Computed values

crystal & space group & method & result \\
\hline
Co3In3P4 & Cmc21 & r²SCAN+rVV10 & formation energy from the elements -0.22 eV per atom \\
BaMg$_{2}$Te$_{3}$ & Cmcm, orthorhombic & r²SCAN+rVV10 & D$_{calc}$ 4.97 g cm⁻³; energy relative to competing phases 40 meV/atom; atomization energy per atom 3.58 eV per atom \\
WAl$_{2}$As$_{4}$ & Cm, monoclinic & r²SCAN+rVV10 & maximum atomic magnetic moment μ$_{max}$ 0.15 μB; magnetization 0.00 T; abs(P(E$_{F}$)) 10 %; magnetic energy difference ΔE = E$_{other}$ − E$_{FM}$ (lowest-energy other order) 5 meV per magnetic atom \\
HgZn$_{2}$In$_{4}$Se$_{9}$ & P3m1, trigonal & r²SCAN+rVV10 & D$_{calc}$ 5.96 g cm⁻³; energy relative to competing phases 74 meV/atom; atomization energy per atom 3.04 eV per atom; total DOS at the Fermi energy 0.03 per eV per atom \\